First-principles data

[r2SCAN] Li2MgSn [F-43m]: electronic density of states near the Fermi level (within about 0.2 eV) = 0.041 states/eV per atom, modulus of rigidity (Hill average) = 30.22 GPa, Young's modulus (Voigt–Reuss–Hill average) = 71.99 GPa, elastic constant C11 = 57.06 GPa, elastic constant C12 = 29.75 GPa, elastic constant C44 = 51.01 GPa
[LDA] AgAu3Sb (silver gold antimonide) [C2/c]: electronic density of states near the Fermi level (within about 0.2 eV) = 0.366 states/eV per atom
[TPSS] MnPdPtNi intermetallic [Pmmm]: electronic density of states near the Fermi level (within about 0.2 eV) = 0.783 states/eV per atom, average Fermi velocity = 3.564 10⁵ m/s, electron spin polarization in an energy window around EF = -8.82 %, largest single-site spin moment (m_max) = 3.677 μ_B
[mBEEF] Sc2InSe (scandium indium selenide) [R3m]: electronic density of states near the Fermi level (within about 0.2 eV) = 0.637 states/eV per atom, average Fermi velocity = 3.415 10⁵ m/s
[r2SCAN+rVV10] CdRuNi2C (cadmium ruthenium nickel carbide) [P4/mmm]: electronic density of states near the Fermi level (within about 0.2 eV) = 0.359 states/eV per atom
[vdW-DF3-opt1] Pt2Se3 [R-3m]: electronic density of states near the Fermi level (within about 0.2 eV) = 0.264 states/eV per atom
[PBEsol] Ru9Al intermetallic [P-6m2], -1% (11-20) biaxial strain: electronic density of states near the Fermi level (within about 0.2 eV) = 0.759 states/eV per atom, strain-induced change in total energy = 5.568 meV/atom, mean in-plane normal stress in the tension-positive convention = -6.677 GPa
[PBEsol+SOC] Al3Mo2Cu [P4/mmm]: electronic density of states near the Fermi level (within about 0.2 eV) = 0.546 states/eV per atom
[HSE06+D3(BJ)] HfTa2S2Se4 [P3m1], +3% (0001) biaxial strain: electronic density of states near the Fermi level (within about 0.2 eV) = 0.388 states/eV per atom
[LDA] plutonium [Fddd], (010) biaxial strain, ε∥ = +3.6%, ε⊥ = 0: electronic density of states near the Fermi level (within about 0.2 eV) = 2.324 states/eV per atom, average Fermi velocity = 2.323 10⁵ m/s
[SOGGA] Tl2RuCl2Br4 [C2/m], -0.75% (010) biaxial strain: electronic density of states near the Fermi level (within about 0.2 eV) = 0.529 states/eV per atom, electron spin polarization in an energy window around EF = -83.95 %, largest single-site spin moment (m_max) = 1.259 μ_B, strain-induced change in total energy = 0.341 meV/atom, mean in-plane normal stress in the tension-positive convention = -0.231 GPa
[SOGGA11] GeMoSe3Te [Pm], on the lattice of SnMoSe3Te: electronic density of states near the Fermi level (within about 0.2 eV) = 0.407 states/eV per atom
[HSE06] CdGe3C2 [P3m1]: electronic density of states near the Fermi level (within about 0.2 eV) = 0.210 states/eV per atom
[TPSS] Ti2SnSe6 [P-31m], at 1 GPa: electronic density of states near the Fermi level (within about 0.2 eV) = 0.316 states/eV per atom
[LDA] BaZnCd6 intermetallic [P4/mmm], +1% (110) biaxial strain: electronic density of states near the Fermi level (within about 0.2 eV) = 0.441 states/eV per atom, strain-induced change in total energy = 1.137 meV/atom, mean in-plane normal stress in the tension-positive convention = 0.789 GPa
[WC] Co2Al3 [P-3m1], +2% biaxial strain in the (11-20) plane: electronic density of states near the Fermi level (within about 0.2 eV) = 0.810 states/eV per atom